At the HSE level, Na3Sr3As2Sb (P-62m) shows an orientationally averaged effective hole mass (harmonic average) of 0.341 m0.
At the r2SCAN+rVV10 level, Pt2SSe7Sn2 (Cm) shows an orientationally averaged effective hole mass (harmonic average) of 0.412 m0.
According to r²SCAN, CaLaPTe (R3m) has an orientationally averaged effective hole mass (harmonic average) of 0.417 m0.
According to r2SCAN+rVV10, Mo2SSeTe4W (Cm) has an orientationally averaged effective hole mass (harmonic average) of 1.269 m0 and a mixing energy relative to WMo2SSe5 and WMo2STe5 in the Cm structure of 7.231 meV/atom.
At the GGA-PBEsol level, Sr5Nb4O15 (P-3m1) shows an orientationally averaged effective hole mass (harmonic average) of 1.396 m0.
According to MS0, AsCdPSr2 (Cmc2_1) has an orientationally averaged effective hole mass (harmonic average) of 0.377 m0.
According to r²SCAN, Sc2HfO5 (Cmcm) has an orientationally averaged effective hole mass (harmonic average) of 1.583 m0.
According to r2SCAN+D3(BJ), In2SSe (Pmn2_1) has an orientationally averaged effective hole mass (harmonic average) of 0.294 m0.
According to GGA-PBEsol, Mo2Nb2O11 (R-3m) (remark: doubtful) has an orientationally averaged effective hole mass (harmonic average) of 2.183 m0.
According to vdW-DF2, BeGe2N4Zn (Ama2) has an orientationally averaged effective hole mass (harmonic average) of 0.656 m0.
At the r2SCAN+rVV10 level, PbMn2I6 (C2/m) (remark: doubtful) shows an orientationally averaged effective hole mass (harmonic average) of 0.902 m0.
At the optPBE-vdW level, LaCrCl6 (Fm-3m) shows an orientationally averaged effective hole mass (harmonic average) of 3.244 m0 and a largest atomic spin magnetic moment of 2.797 μB.
At the DFT-LDA level, BrClO8Sb4Y2 (I4/mmm) shows an orientationally averaged effective hole mass (harmonic average) of 0.625 m0.
At the r²SCAN level, CuLa3O6 (P2/m) shows an orientationally averaged effective hole mass (harmonic average) of 2.559 m0.
At the DFT-LDA level, Na2NbO6Ta (R3) (remark: doubtful) shows an orientationally averaged effective hole mass (harmonic average) of 5.065 m0.
At the HSE12s level, RaS2 (C2/c) (remark: doubtful) shows an orientationally averaged effective hole mass (harmonic average) of 1.464 m0.